Computed values

In experiments on CdS (P63mc), the bulk modulus is 61.5 GPa. AM05 gives wurtzite CdS (P63mc) a bulk modulus of 59 GPa.